Simulation summary

* TiSi2 [Fddd], (010) surface, outer planes as cut: Si/Ti/Si/Si at depths of 0.0/0.7/1.4/2.1 Å, axes: 4.8 × 8.3 × 8.5 Å: rev-vdW-DF2 (remark: not checked against measurements) surface energy 2.07 J/m2
* a-HfO2 with a surface OH coverage of 6.7 per nm², reaction C3H9Si* + H2O → C3H10OSi + H* at a full inhibitor layer of methoxytrimethylsilane (bound by SiMe3(OMe) + H* → SiC3H9* + CH4O; 2.5 per nm²), supercell area of 1.19 nm²: optB88-vdW//r2SCAN+rVV10 (remark: r2SCAN+rVV10 missed its lab check on layers' densities and losses; one patch of a glass that a learned potential made) activation barrier (from the adsorbed state) 2.12 eV, transition-state energy (relative to the separated reactants) 1.17 eV, reaction energy (from the separated reactants to the adsorbed products) -0.27 eV, reaction energy (from the separated reactants to the separated products) 0.55 eV, desorption energy of the gaseous product 0.82 eV
* amorphous InGaZnO4 quenched at 270 K/ps, O atom (neighbours Zn at 1.92 Å (which has 4 O), Zn at 1.95 Å (4 O), Zn at 1.99 Å (4 O), Zn at 2.03 Å (4 O); 3.13 Å from the defect) at an O vacancy (charge +2; the missing O was bonded to 2 In and 2 Zn; nearest metals In at 2.2 Å, In at 2.4 Å, Zn at 2.7 Å, Zn at 2.9 Å and Zn at 3.1 Å), broadening of 1 eV, energy axis shifted so the ZnO peak matches experiment: r2SCAN with a full core hole (remark: not checked against measurements; a learned potential made the glass) peak cross-section of the O K-edge absorption (1st of 2 peaks) 1.52 Mb, peak cross-section of the O K-edge absorption (2nd of 2 peaks) 0.44 Mb
* c-elemental silicon, N–O defect pair (N_Si–O_i), charge +1, atom: O with 2 Si at 1.61 to 1.65 Å, part of the defect: HSE06 ΔSCF on r2SCAN geometries (remark: such values missed their lab check; one k-point can split like atoms by about 0.3 eV) core-level O 1s binding-energy shift (relative to interstitial O at charge 0) 0.69 eV
* TiCp(NH)Cl3 adsorbed on N/Ti-terminated TiN(100): RPBE//rev-vdW-DF2 (remark: the same calculation in rev-vdW-DF2 missed its lab check) formation energy (against Ti(s), CH4(g), HCl(g), NH3(g) and H2(g)) 1.05 eV
* isolated neutral S–Lu atom pair, lowest state found, E(AB) − E(A) − E(B): scalar-relativistic r2SCAN (remark: not checked against measurements) interaction energy (0.6 Å apart) 856.6 eV, interaction energy (0.7 Å apart) 500.9 eV, interaction energy (0.8 Å apart) 308.9 eV, interaction energy (0.9 Å apart) 192.9 eV, interaction energy (1 Å apart) 120.5 eV, interaction energy (1.1 Å apart) 76.20 eV
* the reaction CHOH* → COH* + H* on Al/Co-terminated CoAl(110): r2SCAN+rVV10//rev-vdW-DF2 (remark: the same calculation in rev-vdW-DF2 missed its lab check; no saddle, as the path falls straight to the products; the slab's lower magnetic state isn't used; the top lies below the separated reactants or products) energy of the proposed path's top above the adsorbed reactant -0.25 eV
* monoanion [Ge(OH)5]⁻ in water solution, TBPY-5 geometry, singlet spin state: ωB97M-V/SMD//B3LYP-D4 with no outer waters intrinsic atomic orbital charge on Ge 1.70 e, mean intrinsic atomic orbital charge per hydroxide ligand -0.54 e, intrinsic atomic orbital charge on the most positive H 0.395 e
* CO2 adsorbed on Al/Ni-terminated NiAl(110) precovered with 8.5 CO per nm², 0.94 nm² cell: optB88-vdW//rev-vdW-DF2 (remark: the same calculation in rev-vdW-DF2 missed its lab check on clean surfaces) adsorption energy (negative if bound) -0.28 eV
* a-Al2O3 with a surface OH coverage of 7.2 per nm², reaction O-H* + MoO2Cl2 → O-MoO2Cl* + HCl at a full inhibitor layer of butylamine (bound by BuNH2 + OH* → C4H10N* + H2O; 3.6 per nm²), less one molecule per cell,, in-plane cell area 1.11 nm², pressure of the gas 10 Pa: transition-state theory on optB88-vdW//r2SCAN+rVV10 (remark: not checked against measurements; an unconfirmed saddle; one patch of a glass that a learned potential made; the separated products may be too high; the slab has a lower form; with estimated vibrations) log10 of the net rate per site in s⁻¹, ignoring competing reactions (250 °C) 4.1, log10 of the net rate per site in s⁻¹, ignoring competing reactions (400 °C) 3.4, log10 of the net rate per site in s⁻¹, ignoring competing reactions (550 °C) 2.7
* thermal ALD of Ru on Ru(0001) using RuO4 and N2H4, doses: 10 Pa for 2 s then 100 Pa for 10 s, with 5 s purges: a mean-field microkinetic model on r2SCAN+rVV10//rev-vdW-DF2 (worse than guessing on published processes) (remark: this model missed its lab check; no growth of Ru, with solid RuO2 favoured; that may be false, as this functional puts deposition too far uphill; not yet steady) net Ru growth per cycle (100 °C) 0.011 atoms/nm²
* OH⁻-mediated Si–C bond scission in the SiCN model cluster Si(NH2)3-CH2SiH3 in water, extra explicit waters: 3, etchant: 1 M, mechanism: associative: ωB97M-V/SMD//B3LYP-D4 (remark: this method missed its lab check) Gibbs energy of the reactant complex relative to the separated reactants (25 °C) 27.3 kJ/mol, Gibbs energy of the first transition state relative to the separated reactants (Si-O forms, 25 °C) 66.6 kJ/mol, Gibbs energy of the intermediate relative to the separated reactants (adduct, 25 °C) 51.9 kJ/mol, Gibbs energy of the second transition state relative to the separated reactants (Si-C breaks and H transfer, 25 °C) 104.7 kJ/mol, Gibbs energy of the product complex relative to the separated reactants (25 °C) -77.7 kJ/mol
* Al3Ru2 [I4/mmm], anti-site disordering, S_LRO = 0.75, versus 1 for the ordered crystal and 0 for random site occupancy: PBEsol root-mean-square displacement of the atoms from their lattice sites 0.18 Å, largest principal strain against the perfect crystal at equal volume (in any cell, uncertain by up to 2 points) 2.4 %
* the reaction HCOOH* + Cl* → HCOO* + HCl* on Mo(110) precovered with 5.3 Cl per nm², 1.12 nm² cell: optB88-vdW//rev-vdW-DF2 (remark: not checked against measurements; the layer rearranges into a higher form than its reference, and a lower one may exist; an adsorbed state may be short-lived) reaction energy (each species adsorbed separately) 0.57 eV
* F on O's site in amorphous In-Ga-Zn oxide (In:Ga:Zn = 1:4:1), Fermi level at the conduction band minimum, against ½F2 and ½O2: HISS (remark: a learned potential made the glass; not checked against measurements) standard deviation over sites of the formation energy (charge +1) 0.49 eV
* amorphous Si2N2O with 1.7 NH2, 3.4 OH and 3.4 NH per nm², reaction O-H* + B2H6 → O-BH2* + BH3* + H2 (with further changes of bonds), 1.18 nm² cell, gas at 10 Pa: transition-state theory on HSE06-D3(BJ)//r2SCAN+rVV10 (remark: r2SCAN+rVV10 missed its lab check on sticking probabilities; a lower path may exist; its edge-sharing tetrahedra may be unusually reactive; one patch of a glass that a learned potential made; other bonds change too; the slab has a lower form) log10 of the net rate per site in s⁻¹, ignoring competing reactions (150 °C) -4.8, log10 of the net rate per site in s⁻¹, ignoring competing reactions (250 °C) -3.7, log10 of the net rate per site in s⁻¹, ignoring competing reactions (350 °C) -2.9, log10 of the net rate per site in s⁻¹, ignoring competing reactions (450 °C) -2.3